First-principles data

1. beta-platinum(IV) oxide (space group Pnnm, #58), (110)-oriented surface, t_film = 12.7 Å: TASK electron work function 6.9 eV
2. Sc2Au3In (space group P-3m1, #164), (10-10)-oriented surface, t_film = 12.3 Å: GGA-PBEsol DOS near EF (about ±0.2 eV) 0.565 states/eV per atom
3. Zr2RuPt3Si4 (space group P-4m2, #115), neutral Ru-on-Pt antisite defect (RuPt) (4-fold site), 30-atom supercell, elemental reference states: PET-OMat-S (machine-learned potential) formation energy E_f 0.7 eV
4. Hf2TiNbSi8 (space group Pm, #6), Ta at the Hf position (TaHf) (site 1 of 2), 1 out of 4: v2-sregTM DOS near EF (about ±0.4 eV) 0.384 states/eV per atom
5. Hg2As3Br (space group C2/c, #15), (110)-oriented surface, t_film = 12.1 Å: HISS ionization potential 6.1 eV
6. HgAsP (space group R3m): HISS computed direct gap Eg,dir 1.571 eV
7. L12 TiIr3 (space group Pm-3m, #221), vanadium at the Ir position, 1 out of 24: r²SCAN DOS near EF (about ±0.4 eV) 0.699 states/eV per atom
8. La2Rh4Ge3Si (space group P-4m2), neutral Ge vacancy (5-fold site), 30-atom cell: HSE DOS near EF (about ±0.4 eV) 0.412 states/eV per atom
9. EuFCl (space group P4/nmm, #129): r²SCAN net magnetization 2.3 Bohr magnetons per atom
10. Cu2RhSe4 (space group P2/m, #10), P at the Se position (PSe) (next to 2 Cu and 2 Rh), 1 out of 16: HSE DOS near EF (about ±0.4 eV) 0.279 states/eV per atom
11. cesium magnesium iodide (CsMgI3) (space group P6_3/mmc, #194): M06-SX computed widest band gap in the vicinity of the Fermi level 4.412 eV, computed HOMO-LUMO energy gap ΔEHL 4.412 eV [measured: band gap = 4.8 eV (CsNiCl3 type, approximate value)]
12. ordered InTe0.75S0.25 (space group Pm, #6): GGA-PBEsol polycrystalline shear modulus in the Voigt-Reuss-Hill approximation 18.29 GPa, VRH-averaged elastic modulus E 47.06 GPa, maximum phonon frequency at Γ (simulation cell) 244.8 cm^-1, Voigt-Reuss-Hill Poisson ratio ν_VRH 0.286, polycrystalline P-wave velocity 3.071 km s⁻¹, speed of sound (shear waves, polycrystal) 1.680 km s⁻¹
13. InSb3STe5 (space group Cm, #8), 2D form, N = 3 layers: DFT-LDA (remark: doubtful) E_vac − E_CBM 5.1 eV
14. Nb4O5 (space group P4_2/nmc, #137), Sb at the Nb position (SbNb), 1 out of 16: HSE substitution energy E_sub 4.3 eV
15. La3Rh2 (space group R-3, #148), neutral La vacancy defect (VLa) (14-fold site), 30-atom host supercell, Rh-rich regime: PET-OMat-S (machine-learned potential) formation energy E_f -0.3 eV
16. Pb3Sn2S3Se2 (space group I4mm, #107), (110)-oriented surface, t_film = 11.8 Å: HSE computed direct gap Eg,dir 1.691 eV